Calculated properties

We ran HSE06-D3(BJ)//r2SCAN+rVV10 on the etch step *Al + *OH + HBr(g) → *Al-Br + H2O(g) (HBr turning OH into H2O) on AlN(101̄0) passivated with a single OH on every outermost Al and a single H on every outermost N (0.93 nm² cell) (remark: the saddle covers only a later part of the step; the surface is metastable, as it has a lower form) and found that its calculated gap of the thin slab with its surface states (at the transition state) is 5.82 eV. We ran r2SCAN on Cr on Nb's site in B-Nb2O5 (space group C2/c) and found that its distance from the Cr atom to its nearest neighbour, O (charge +1) is 1.61 Å, its displacement of the Cr atom from the lattice site (charge +1) is 0.02 Å, its distance from the Cr atom to its nearest neighbour, O (charge 0) is 1.60 Å, its displacement of the Cr atom from the lattice site (charge 0) is 0.10 Å, its distance from the Cr atom to its nearest neighbour, O (charge -2) is 1.89 Å and its displacement of the Cr atom from the lattice site (charge -2) is 0.19 Å. When the SiClF₂* ⟶ SiClF* + F* dissociation on the mixed Ru/Si-terminated (110) facet of RuSi (CsCl type) is calculated with r2SCAN+rVV10//rev-vdW-DF2 (remark: the same calculation in rev-vdW-DF2 missed its lab check), the activation barrier from the adsorbed reactant is 1.33 eV. When the reaction Si-O + H2O → Si-OH + H-O of one molecule with one Si-O bond in glassy Al₂SiO₅ (at one 1.61 Å bond picked for a low product, with the attacked Si bonded to 4 O, and the leaving O to 1 Si and 1 Al at an angle of 113° to the bond, with the molecule beside it, before it reacts) is calculated with r2SCAN+rVV10 (remark: a learned potential made the glass; other bonds change too), the distance from the attacked Si to the leaving O is 1.63 Å, the distance from the attacked Si to the molecule's O is 3.68 Å, the distance from the molecule's O to the transferred H is 1.01 Å and the distance from the leaving O to the transferred H is 1.62 Å. We ran HSE06//r2SCAN+rVV10 on the 2×1-reconstructed Si₀.₅Ge₀.₅(100) surface, one H per dimer atom, after 1.6 H per square nanometre are replaced by F (1.23 nm² cell) (remark: one random arrangement of the alloy; r2SCAN+rVV10 missed its lab check on level shifts) and found that its highest occupied level of the slab's upper half (relative to vacuum) is -5.60 eV and its lowest unoccupied level of the slab's upper half (relative to vacuum) is -3.81 eV. We ran ωB97M-V without VV10//ωB97X-D3(BJ) on gaseous CuCl(NCMe) (name: (acetonitrile)chlorocopper) (remark: not checked against measurements) and found that its mean static electronic polarizability is 10.6 Å³. When the reaction [S]* + MoO2Cl2 → Cl* + [S]MoO2Cl* at a full inhibitor layer of butanethiol (bound by BuSH → C4H9* + S* + ½ H2; 2.7 per nm²) on clean (110) facet of W (1.48 nm² cell, gas at 10 Pa) is calculated with transition-state theory on r2SCAN+rVV10 (remark: not checked against measurements; from a constrained structure, not a true saddle; the adsorbed precursor is ionized, so this holds only at about one per cell; the product can fall back, so it assumes a further step that takes 1 s; the top may be a constrained point on the way into the layer; with estimated vibrations), the log10 of the net rate per site in s⁻¹, ignoring competing reactions (250 °C) is -8.1, the log10 of the net rate per site in s⁻¹, ignoring competing reactions (400 °C) is -9.4 and the log10 of the net rate per site in s⁻¹, ignoring competing reactions (550 °C) is -10.3. When an O atom (bonded to 3 In and 1 Ga; 3.37 Å from the defect) at an O vacancy (charge +2; the missing O was bonded to 3 In and 1 Ga; nearest metals In at 2.1 Å, In at 2.5 Å, In at 2.5 Å, Ga at 2.8 Å and Ga at 3.7 Å) in amorphous In-Ga-Zn oxide (In:Ga:Zn = 3:2:1) is calculated with LAK on r2SCAN geometries (remark: such values missed their lab check; a learned potential made the glass), the quadrupole coupling C_Q of ¹⁷O is 1.61 MHz. When magnesium on the silicon site in sinoite (Si₂ON₂) is calculated with HSE06 (remark: the host's gap may be too narrow), the transition level above valence band (0/-1) is 1.18 eV, the transition level below conduction band (0/-1) is 5.41 eV, the transition level above valence band (-1/-2) is 1.84 eV and the transition level below conduction band (-1/-2) is 4.76 eV. We ran HSE06-D3(BJ) on r2SCAN+rVV10 geometries on an anti-aligned HfS₂ bilayer with a lateral offset midway between those of AbC AcB and AbC BaC stacking (under a vertical pressure of 2 GPa, sites lettered from the bottom, anions in capitals) (remark: not checked against measurements; sensitive to the layer spacing, which this method didn't relax) and found that its energy (enthalpy) relative to AbC AcB stacking is 29.34 meV per unit cell. We ran r2SCAN with half a core hole on an O atom (neighbours Ga at 1.83 Å (which has 4 O), Ga at 1.86 Å (3 O), Zn at 1.93 Å (4 O); 2.71 Å from the defect) at an O vacancy (charge 0; the missing O was bonded to 3 In and 1 Ga; nearest metals Ga at 1.8 Å, In at 2.0 Å, In at 2.4 Å, In at 2.5 Å and Ga at 3.5 Å) in amorphous phase of In-Ga-Zn-O with 2:1:2 cation stoichiometry (1 eV broadening, energy scale calibrated to ZnO's measured peak) (remark: such values missed their lab check; a learned potential made the glass) and found that its peak energy of the O K-edge absorption (5th of 5 peaks) is 547.4 eV. We ran PBE0-D3(BJ)//ωB97X-D3(BJ) on the gas-phase dissociative ionization e⁻ + AlMe(nBu) → Al(nBu) + CH3⁺ + 2 e⁻ (remark: not checked against measurements) and found that its thermochemical threshold energy at 0 K is 12.03 eV.